Calculated properties

At the DFT-r2SCAN level, an In atom (with a share of the trapped electrons; neighbours O at 2.12, 2.18 and 2.50 Å; nearest metal Zn at 2.68 Å; 3.03 Å from the defect) at an O vacancy holding one H (charge -1; as H on metal; the missing O was bonded to 2 In and 2 Zn; nearest metals Zn at 1.9 Å, In at 2.1 Å, Zn at 2.7 Å, In at 3.0 Å and Ga at 3.2 Å) in a-In–Ga–Zn–O with cation ratio In:Ga:Zn = 1:1:2 (remark: not checked against measurements; a learned potential made the glass; metals trap two of the electrons, and in HSE06 such forms are almost never as stable as charge +1; without the cell's charged background, about 0.2 eV higher per unit of positive charge; with the core hole its sign may differ) shows an initial-state In 1s binding energy relative to the average for indium in the defect-free film of 0.64 eV and an initial-state indium 1s core-electron binding energy minus that of the same atom without the defect of 0.54 eV.
At the RPBE//rev-vdW-DF2 level, HCOOH* dissociation to COOH* and H* on Rh(211) with 1.7 preadsorbed methylcyclopentadienyl groups per nm² (surface cell area 1.78 nm²) (remark: not checked against measurements; the layer has a lower arrangement that the search missed) shows a reaction energy with each species adsorbed separately of -0.89 eV.
According to binary-encounter-Bethe (BEB) theory on G0W0 levels//ωB97X-D3(BJ), gaseous AlMe2(StBu) (name: (tert-butanethiolato)dimethylaluminium) (remark: not checked against measurements) has an electron-impact total ionization cross section (TICS) at 70 eV of 25.8 Å², an electron-impact total ionization cross section (TICS) at 100 eV of 24.5 Å², an electron-impact total ionization cross section (TICS) at 200 eV of 18.8 Å², an electron-impact total ionization cross section (TICS) at 500 eV of 10.7 Å² and an electron-impact total ionization cross section (TICS) at 1000 eV of 6.41 Å².
At the DFT-r2SCAN level, an O atom (of a hydroxyl; neighbours Zn at 2.05 Å (which has 4 O), Zn at 2.12 Å (4 O), In at 2.25 Å (6 O); H at 0.971 Å; 0.97 Å from the defect) at interstitial H (charge +1; as a hydroxyl; nearest metals Zn at 2.4 Å, Zn at 2.5 Å, In at 2.7 Å, In at 2.7 Å and Zn at 3.0 Å) in amorphous In-Zn-O with In:Zn = 1:2 (remark: such values missed their lab check; a learned potential made the glass) shows an oxygen-17 quadrupolar coupling C_Q of -5.77 MHz and a η (EFG) of 0.23.
According to DFT-r2SCAN, an In atom (neighbours O at 2.05, 2.14, 2.15, 2.15 and 2.31 Å; nearest metal Zn at 2.97 Å; 2.11 Å from the defect) with the most spin in its sphere at an O vacancy with one H 2.5 Å away (charge 0; as H on metal; the missing O was bonded to 3 In; the metals nearest to the vacant site are In at 2.1 Å, In at 2.1 Å, In at 2.2 Å, Zn at 2.9 Å and Ga at 3.5 Å) in InGaZnO4 (amorphous, quench rate = 3 K/ps) (remark: a learned potential made the glass; it may ionize in a larger cell; this form is never the stable one in HSE06) has a site-projected s spin magnetisation (PAW sphere) of 0.038 electrons, a p-projected spin density integrated over the atomic PAW sphere of 0.034 electrons and a d spin density integrated over the atom's PAW sphere of 0.011 electrons.
According to DFT-HSE06, the lithium-sulfur pair (Li(Ga)–S(N)) in wurtzite gallium mononitride (charge 0, spin 1/2, about Cs symmetry, nucleus: N with 4 Ga at 1.94 to 1.96 Å, 3.0 Å from the atom with the most spin, mean of 2 alike) has a ¹⁴N principal hyperfine coupling constant (smallest in magnitude) of 1.20 MHz, a ¹⁴N principal hyperfine coupling constant (middle by magnitude) of 1.21 MHz, a ¹⁴N hyperfine A-tensor eigenvalue with the largest absolute value of 8.32 MHz and a core contribution to A_iso(¹⁴N) of -2.28 MHz.
According to TASK, an S vacancy near the interface of amorphous SiO2 on single-layer MoS2 (distance 1.5 Å from interface 1 into the MoS2 monolayer, site bonded to 3 Mo atoms) (remark: one site in one model; shallow levels aren't counted; a broken-symmetry spin state) has a q_stable at EF = EV(monolayer MoS2) of 0.00 e and an energetically most favourable defect charge with the Fermi level at the CB edge of a single MoS2 layer of -1 e.
At the DFT-r2SCAN level, PtAl2 (platinum dialuminide) (Fm-3m) (fluorite-type structure, uniaxial strain normal to (100), lateral lattice fixed) shows a separation of the neighboring aluminum atoms pulled apart most under tensile loading to 15% strain of 3.392 angstrom, a separation of the neighboring aluminum atoms pulled apart most under tensile loading to 18% strain of 3.480 angstrom, a separation of the neighboring aluminum atoms pulled apart most under tensile loading to 21% strain of 3.569 angstrom and a separation of the neighboring aluminum atoms pulled apart most under tensile loading to 24% strain of 3.657 angstrom.
At the G0W0@ωB97X-D3(BJ)//ωB97X-D3(BJ) level, gaseous TeCl(OtBu) (name: (tert-butoxo)chlorotellurium) (remark: not checked against measurements) shows a BE of occupied level 2 (levels counted from the highest, degeneracies grouped) of 10.6 eV, a BE of occupied level 3 (levels counted from the highest, degeneracies grouped) of 11.0 eV, a BE of occupied level 4 (levels counted from the highest, degeneracies grouped) of 11.8 eV, a BE of occupied level 5 (levels counted from the highest, degeneracies grouped) of 12.1 eV, a BE of occupied level 6 (levels counted from the highest, degeneracies grouped) of 12.5 eV and a BE of occupied level 7 (levels counted from the highest, degeneracies grouped) of 12.9 eV.
According to G0W0@ωB97X-D3(BJ)//ωB97X-D3(BJ), gaseous PtH (name: platinum monohydride) (remark: not checked against measurements) has a BE of occupied level 1 (levels counted from the highest, degeneracies grouped) of 8.8 eV, a BE of occupied level 2 (levels counted from the highest, degeneracies grouped) of 9.0 eV, a BE of occupied level 3 (levels counted from the highest, degeneracies grouped) of 9.6 eV, a BE of occupied level 4 (levels counted from the highest, degeneracies grouped) of 10.0 eV, a BE of occupied level 5 (levels counted from the highest, degeneracies grouped) of 13.0 eV and a BE of occupied level 6 (levels counted from the highest, degeneracies grouped) of 13.3 eV.
According to DFT-r2SCAN, an O atom (bonded to 2 In and 1 Ga; 3.38 Å from the defect) at interstitial H (charge +1; as a hydroxyl; nearest metals Ga at 2.5 Å, In at 2.6 Å, In at 2.8 Å, In at 2.8 Å and In at 3.1 Å) in amorphous In-Ga-Zn oxide (In:Ga:Zn = 2:3:1) (remark: such values missed their lab check; a learned potential made the glass) has an oxygen-17 quadrupolar coupling C_Q of 5.26 MHz and a η (EFG) of 0.45.
At the DFT-HSE06 level, the germanium-silicon pair (Ge(Al)–Si(Al)) in α-aluminum(III) oxide (charge -1, spin 1/2, about C3 symmetry, nucleus: Al with 6 O at 1.84 to 2.01 Å, 4.47 Å from the atom with the most spin, mean of 3 alike) (remark: this charge is never the stable one) shows a ²⁷Al CQ of 2.51 MHz, a quadrupole asymmetry parameter of 0.29, a spin density integrated over the atom's Voronoi cell of 0.002 electrons, a l = 0 projected spin population in the atom's PAW sphere of 0.001 electrons and a p-projected spin magnetization within the atom's PAW sphere of 0.001 electrons.
According to DFT-r2SCAN, an O atom (bonded to 2 Ga and 1 Zn; 3.00 Å from the defect) at an O vacancy (charge 0; the missing O was bonded to 2 Ga and 1 Zn; nearest metals Ga at 1.5 Å, Ga at 1.5 Å, Zn at 2.3 Å, Ga at 2.9 Å and Ga at 3.3 Å) in amorphous Ga-Zn-O with Ga:Zn = 2:1 (remark: not checked against measurements; a learned potential made the glass; with the core hole its sign may differ) has an initial-state O 1s binding energy relative to the average for oxygen in the defect-free film of 0.15 eV and an initial-state oxygen 1s core-electron binding energy minus that of the same atom without the defect of 0.11 eV.
According to r2SCAN+rVV10, the band of the antisymmetric C-H stretch of CH3 bonded to N (the lower in wavenumber of 2 such; 2 modes per cell) at the reacting site after the step N-H* + Mo(NtBu)2(NMe2)2 → N-Mo(NtBu)2(NMe2)* + HNMe2 on (0001)-oriented β-Si3N4 with 6.0 NH2 and 6.0 NH surface species per nm² (cell area 1.5 nm²) (remark: not checked against measurements; the product may have lower forms) has an absolute IR intensity A per cell (E-field perpendicular to the surface) of 15 km/mol.
At the ωB97X-D3(BJ) level, the gas-phase protolysis TaFI4 + HF → TaF2I3 + HI shows an activation entropy at 298 K and 1 bar relative to the separated reactants on the singlet surface of -139.0 J/(mol K) and a ZPE contribution to ΔH‡ relative to the separated reactants on the singlet surface of -6.7 kJ mol⁻¹.
According to PBEsol ΔSCF on HSE06 geometries, an Al atom (bonded to 4 O at 1.71 to 1.86 Å; 4.5 Å from the defect's centre; 3.2 Å into the amorphous Al2O3 from the interface) at a Si dangling bond (backed by two Si and one O) (charge 0; spin moment 1 μB; 0.6 Å into the Si from the interface) in a stack of Al2O3 on Si(001) (remark: atoms' shifts narrowly missed their lab check; one small model of the interface; the mean of any spin-split line; the frozen core made Al's shifts 12% off in test molecules) has a ΔEB(Al 2p) referenced to the average line position inside the a-Al2O3 layer without the defect of -0.75 eV.
At the rev-vdW-DF2 level, atomic N on N-precovered (4.4 nm⁻²) Al/Co-terminated CoAl(110) (surface cell area 0.91 nm²) (remark: the program warned about an electronic state; the layer rearranges into a higher form than its reference, and a lower one may exist) shows a minimum adsorbate–surface N–Co distance of 1.84 angstrom and a minimum adsorbate–surface N–Al distance of 1.87 angstrom.
At the HSE06 on r2SCAN geometries level, an O atom (bonded to 2 In and 1 Ga; 3.93 Å from the defect) at interstitial H (charge -1; as a hydroxyl; nearest metals Ga at 2.5 Å, Ga at 2.5 Å, In at 2.6 Å, In at 2.7 Å and In at 2.8 Å) in amorphous In-Ga-Zn oxide (In:Ga:Zn = 4:1:1) (remark: such values missed their lab check; a learned potential made the glass; the structure isn't a minimum in HSE06; metals trap two of the electrons, and in HSE06 such forms are almost never as stable as charge +1) shows an oxygen-17 quadrupolar coupling C_Q of 4.54 MHz.
According to DFT-PBEsol, Cl GB diffusion in fcc Ir (along the Σ3(111)[1-10] STGB) (remark: the same calculation in r2SCAN missed its lab check) has an excess energy of Cl on a substitutional site over the most favorable Cl configuration there of 0.22 eV and an E(Cl_Ir + V_Ir pair) − E(most stable Cl state there) of 0.00 eV.
At the PW6B95-D3(BJ)//ωB97X-D3(BJ) level, the metathesis reaction Sn(CH3)4 + SiH2Cl2 → Sn(CH3)3Cl + SiH2ClCH3 in the gas phase (remark: not checked against measurements; part of the path wasn't followed, so the barrier may be higher) shows an enthalpy of activation at 298 K (singlet pathway, from separated reactants) of 134.2 kJ mol⁻¹.
According to RPBE//rev-vdW-DF2, the dissociation of MoO2Cl2* into MoO2Cl* and Cl* on the Si-terminated Mo3Si(110) surface precovered with 8.9 Si atoms/nm² (surface cell area 1.35 nm²) (remark: no saddle, as the path falls straight to the products) has a peak energy of the proposed reaction pathway with respect to the gaseous reactant of -0.87 eV.
According to r2SCAN+rVV10, a wurtzite AlN(0001) capacitor with short-circuited W(110) electrodes (8 cation planes thick, bcc W strained to fit the film, abrupt single-domain model, polarized from bottom to top, with one N vacancy in the layer of cation plane 7 from the bottom, one per 42 Å², neutral cell, planes counted from the interface that the polarization points away from) (remark: not checked against measurements) has a mean net Bader charge on the cations of cation layer 1 of 2.39 e, a mean net Bader charge on the cations of cation layer 2 of 2.40 e, a mean net Bader charge on the cations of cation layer 3 of 2.40 e, a mean net Bader charge on the cations of cation layer 4 of 2.40 e, a mean net Bader charge on the cations of cation layer 5 of 2.40 e and a mean net Bader charge on the cations of cation layer 6 of 2.24 e.
At the DFT-HSE06 level, interstitial O near the interface of a-SiO2 on a-InGaZnO4 (interface model 2) (6.3 Å into the amorphous InGaZnO4 from interface 2, bonded to 1 Ga + 1 In + 1 Zn at charge +2, bonded to 1 Ga + 1 In + 1 Zn at charge -2, Fermi level at the VBM of amorphous InGaZnO4, against O2 molecules) (remark: one site in one model; the defect moves or rebonds away from this site; not checked against measurements) shows an E_f (q = 0) of 1.10 eV.
At the DFT-r2SCAN level, an O atom (bonded to 3 In and 1 Zn; 3.11 Å from the defect) at an O vacancy holding one H (charge -1; as H on metal; the missing O was bonded to 3 In; nearest metals In at 1.7 Å, In at 1.9 Å, In at 2.3 Å, Zn at 3.0 Å and In at 3.8 Å) in amorphous In-Zn-O with In:Zn = 5:1 (remark: such values missed their lab check; a learned potential made the glass; it may ionize in a larger cell; metals trap two of the electrons, and in HSE06 such forms are almost never as stable as charge +1) shows an oxygen-17 quadrupolar coupling C_Q of -1.00 MHz and a η (EFG) of 0.83.
At the HSE06 on r2SCAN geometries level, an In atom (bonded to 5 O; 3.28 Å from the defect) at an O vacancy (charge 0; the missing O was bonded to 3 In and 1 Ga; nearest metals Ga at 1.6 Å, In at 2.1 Å, In at 2.3 Å, In at 2.6 Å and In at 3.2 Å) in amorphous In-Ga-O with In:Ga = 1:1 (remark: such values missed their lab check, which had only other elements; a learned potential made the glass) shows a ¹¹⁵In nuclear quadrupole coupling constant (C_Q) of 308 MHz.
According to optB88-vdW//rev-vdW-DF2, SiH3SiH2 adsorbed on Ru(10-15) precovered with 2.4 Me-amd per nm² (1.69 nm² cell, Me-amd: N,N'-dimethylacetamidinate) (remark: the same calculation in rev-vdW-DF2 missed its lab check on clean surfaces; an adsorbate has partly split; an adsorbed state may be short-lived; the clean surface was searched harder than the layer; the clean surface's cell may differ in width) has a change in adsorption energy relative to the clean surface (positive = weaker binding) of 0.33 eV.
According to harmonic transition-state theory on r2SCAN+rVV10//rev-vdW-DF2, the reaction Al(C2H5)2(CH3O)* → Al(C2H5)(CH3O)* + C2H5* on Al-terminated D023-ZrAl3(110) (remark: the same calculation in rev-vdW-DF2 missed its lab check on barriers) has a log10 k_fwd (s⁻¹) at 200 °C of 11.9, a log10 k_fwd (s⁻¹) at 300 °C of 12.0, a log10 k_fwd (s⁻¹) at 400 °C of 12.0, a log10 of the reverse rate constant in s⁻¹ at 300 °C, per site at unit coverages of 10.1 and a log₁₀ of the surface reaction probability per collision from the gas phase at 300 °C of 0.0.
According to r2SCAN-D4//ωB97X-D3(BJ), the gas-phase ligand exchange Co(Me-amd)2 + Al(CH3)3 → Co(Me-amd)(CH3) + Al(Me-amd)(CH3)2 (Me-amd: N,N'-dimethylacetamidinate) (remark: not checked against measurements) has an enthalpy change from reactants to products at 298 K of -34.1 kJ mol⁻¹.
According to r2SCAN ΔSCF on r2SCAN+rVV10 geometries, a C atom (in CHCoO2; bonded to H, 2 O and Co) of the adsorbed product of the step O-Co(C5H5)* + HCOOH → O-Co(O2CH)* + CpH (earlier: CoCp2 binds at O-H and loses Cp as CpH) on α-cristobalite SiO2(101) with 4.9 single silanols per nm² (coverage 0.61 per nm²) (remark: its lab check passed, but had no case like this; the product may have lower forms; less sure, as electrons probably drifted into a level that the hole pulls down) has a C 1s binding energy (referenced to the vacuum level of the adsorbate-free surface, calibrated to one measured line) of 294.39 eV.
At the DFT-r2SCAN level, an Ag atom inserted into amorphous Zr2Al2O7 (+1 charge state, average over supercells) (remark: a learned potential made the glass) shows a Bader charge of Ag at the start of migration of 0.64 e, a total magnetisation at the starting point of the migration path of 0.0 μB, a distance between Ag and the closest neighboring atom in the initial configuration for migration of 2.25 angstrom and a host strain energy at the start of the migration path of 1.27 eV.
According to PBEsol ΔSCF on r2SCAN+rVV10 geometries, an N atom (in C8H25N4Sn; bonded to 2 C and Sn, and to Hf of the surface) of reacted Sn(NMe2)4 (turned into C8H25N4Sn (with H from the slab, on Hf and O)) on hydroxylated monoclinic HfO2(-111), with 2.3 terminal OH, 2.3 bridging OH and 2.3 H2O per nm² (coverage 0.76 per nm²) (remark: not checked against measurements; other products may be lower) has a N 1s core-level shift (CLS) referenced to N with 2 C and one Sn as bonded neighbors in the isolated Sn(NMe2)4 molecule of -0.48 eV.
At the DFT-PBEsol level, the solute Bi on the (110) surface of Mo (Im-3m) (unreconstructed, with the step along [1-11], on the vicinal (5 4 -1) surface with terraces 11.5 Å wide, one Bi per 8.1 Å of step, with Bi in place of a step-edge Mo atom) (remark: converged only to about 0.04 eV) shows a ΔΦ relative to the clean surface of -0.05 eV.